According to DFT-HSE06, the Cd–Mg complex (Cd_{Ga}–Mg_{Ga}) in GaP (gallium phosphide) (charge -1, spin 1/2, about Cs symmetry, nucleus: P with 4 Ga at 2.35 to 2.37 Å, 3.75 Å from the atom with the most spin, mean of 2 alike) (remark: the isotropic part lacks core polarization) has an isotropic component of the phosphorus-31 hyperfine tensor of 9.67 MHz and a ³¹P dipolar HFC A_dip (A∥ = A_iso + 2A_dip) of 9.38 MHz.